- PdPtSe4 (C2/m, no. 12), +1.5% isotropic strain within the (100) plane: r2SCAN+D3(BJ) d_max from Pt to its first coordination shell 2.525 Å, strain perpendicular to the (100) plane -2.284 %